First-principles data

[rev-vdW-DF2//r2SCAN+rVV10] clean GaP(110), etch step (*P)2(*PBr)GaBr → the surface without it + GaBr(g) (GaBr leaving; once the site has reacted with 1 Br2), periodic surface cell, 1.25 nm² in area (remark: not checked against measurements; it's only for a move to another site): ΔEr for forming the adsorbed products, before they desorb = 1.36 eV
[ωB97M-V/C-PCM//B3LYP-D4] SiH(SiH3)(OH)-H + HO2⁻ reaction (aqueous Si-H oxidation, cluster model of Si), multistep oxidation in 1 M etchant with 3 extra explicit solvent waters (remark: this method missed its lab check): relative Gibbs energy of the pre-reactive complex (25 °C, separated reactants as zero) = -15.6 kJ/mol, activation free energy from the separated reactants to the first transition state (Si–O bond formation) at 25 °C = 11.5 kJ/mol, ΔG(INT) vs. separated reactants (adduct, 25 °C) = -12.3 kJ/mol, Gibbs free energy of the product complex relative to the separated reactants at 25 °C = -443.6 kJ/mol
[DFT (PBEsol)] B_Mg + V_Mg co-doped rocksalt MgO (4 and 2 per 16 f.u.), single-domain Cm phase, lowest-energy configuration sampled, clamped at its stress-free lattice, 0 K, pseudocubic axes ordered a ≤ b ≤ c (remark: the same calculation in r2SCAN+rVV10 missed its lab check; the rock-salt cell is partly reconstructed; r2SCAN+rVV10 misses the rise in permittivity seen in real (Be,Mg)O films): ⟨εs⟩ = 7.84, static dielectric constant ε0 in the a direction = 7.72, static εr along b = 7.72, c-axis static κ = 8.06
[HSE06 (partly with r2SCAN force constants) + T-matrix] β-Ga2O3 (space group C2/m, No. 12), arsenic atom occupying an oxygen lattice site (AsO), -1 charged defect at the triply coordinated O position with two Ga neighbors on tetrahedral sites, As shifts off-site during optimization (remark: not checked against measurements; the defect's scattering is probably a little low; a charged defect's resonance can depend on the cell's size): f_res,min from the phonon scattering phase shifts, sharp or broad resonance = 2.5 THz